First-principles data

Sn2CdTeS2 (Cmcm) was studied in r2SCAN+SOC, where its DOS near E$_F$ (about ±0.4 eV) equals 0.086 states/eV per atom.
An ultrathin sheet of Hf$_3$S$_4$Te$_2$ (C2/m) (2-layer slab) was studied in rVV10, where its energy of cleavage equals 0.3 J/m².
Au at the Cu position (4-fold site) in alpha-copper(II) orthovanadate (1/6 substitution) was studied in r2SCAN, where its total magnetization of the cell equals 4 Bohr magnetons and its largest local spin magnetic moment μ$_{spin}$ equals 0.598 Bohr magnetons.
A (11-20) film of CaLa2Ir (about 8 Å thick (on the ordered crystal's own axes), with Y for the outermost Ca) was studied in HSE06, where its work function Φ equals 2.9 eV.
Within HSE06, a neutral Ga-on-Zn antisite defect in BaZnGa (Pnma) (relative to the pure elements, supercell of 24 atoms) (remark: doubtful: it includes the strain energy of another functional's geometry) is found to have a formation enthalpy of -0.6 eV.
Within vdW-DF-cx, a neutral Li vacancy in LiScTi2O6 (Pmc21) (40-atom cell) is found to have a total magnetization of the cell of 1 Bohr magnetons and a largest local spin magnetic moment μ$_{spin}$ of 0.390 Bohr magnetons.
Within PET-OMAD-S (machine-learned potential), Zn$_5$SSe$_2$Te$_2$ (I$\bar{4}$m2) is found to have an arithmetic mean of the Voigt and Reuss shear moduli of 27.12 GPa, a modulus of elasticity (Hill average) of 70.42 GPa, a C$_{11}$ of 101.4 GPa, a C$_{12}$ of 27.90 GPa, a C$_{13}$ of 46.43 GPa and a C$_{33}$ of 80.18 GPa.
An ultrathin sheet of CuC$_3$NH$_4$I (P$\bar{1}$) (1 ML) was studied in PET-MAD-S 1.6+D3(BJ) (machine-learned potential), where its energy of cleavage equals 0.2 J/m².
Within r2SCAN+SOC, Bi substituting for W in Nb3WMo4 (P4/mmm) (1 in 4) (remark: doubtful: it includes the strain energy of another functional's geometry) is found to have a substitution energy E$_{sub}$ of 3.1 eV.
Within PET-OMat-S (machine-learned potential), Ca$_2$LaAg$_2$Ge$_2$ (R$\bar{3}$m) is found to have a C$_{44}$ of 32.64 GPa, a ν (Hill average) of 0.212, a polycrystalline longitudinal elastic wave velocity v$_l$ of 3.864 km/s, a polycrystalline transverse sound velocity of 2.335 km/s and a θ$_D$ from elastic constants of 263.0 K.
Within HSE06, P at the S position in Cs$_2$NbSBr$_5$ (I4mm) (1/4 substitution) is found to have a calculated HOMO-LUMO gap of 1.060 eV, a total magnetization of the cell of 1 Bohr magnetons and a largest local spin magnetic moment μ$_{spin}$ of 0.324 Bohr magnetons.
RuAlGa (Fdd2) was studied in PET-OMat-S+D3(BJ) (machine-learned potential), where its arithmetic mean of the Voigt and Reuss shear moduli equals 91.57 GPa, its modulus of elasticity (Hill average) equals 234.0 GPa, its highest Γ-point phonon frequency of the simulation cell equals 387.3 1/cm, its energy of mixing ΔE$_{mix}$ (reference states: RuAl$_2$ and RuGa$_2$, both in space group Fddd) equals -13.34 meV per atom, its ν (Hill average) equals 0.278 and its polycrystalline longitudinal elastic wave velocity v$_l$ equals 6.110 km/s.
A (010) film of Mg3In2Ga (about 14 Å thick ({110} on the underlying tetragonal axes), with Pb for the outermost Ga) was studied in PBEsol, where its work function Φ equals 3.8 eV.
The (100) facet of Cd$_2$SeTe (P4/nmm) (thickness t = 4.2 Å) was studied in HSE06 (remark: doubtful: it includes the strain energy of another functional's geometry), where its surface formation energy equals 0.2 J/m².
Within PET-OMat-S (machine-learned potential), Al at the Si position in Ti$_2$Mn$_2$Ir$_2$GaSi (P$\bar{4}$m2) (1/4 substitution) is found to have a substitution energy E$_{sub}$ of 0.3 eV.
A neutral vacancy on the Si sublattice (next to 2 Ge, 1 Si and 1 Sn) in Si$_4$Ge$_3$Sn (Amm2) (relative to the pure elements, supercell of 32 atoms) was studied in PET-MAD-S 1.6 (machine-learned potential), where its formation enthalpy equals 1.8 eV.